HSE06+D3(BJ) gives a sheet of In3GaSe3S in Pm (1 layer) an electron effective mass of 0.19 m_e.
r2SCAN+D3(BJ) predicts that CV3(100) surface in Pmmn (thickness t = 6.2 Å) has a density of states within about 0.2 eV of the Fermi level of 0.674 states/eV per atom, a spin polarisation near the Fermi level of -23.69 % and a largest spin moment on one atom of 1.330 μB.
PET-OMat-S (machine-learned potential) predicts that Br substituting for Se (next to 1 Mg, 3 Pb and 2 Sn) in MgPb2SnSe4 in P-1 (1 in 16) has a substitution energy of -0.23 eV.
r2SCAN predicts that Mo13Nb3 in Pm-3m has a bulk modulus of 255 GPa.